- thiospinel tricobalt tetrasulfide: SCAN (remark: doubtful: it includes the strain energy of another functional's geometry) ΔH<sub>f</sub> -0.52 eV per atom; vs expt.: formation enthalpy = -347.5 kJ/mol, or -0.5145 eV/atom (linnaeite, 298 K)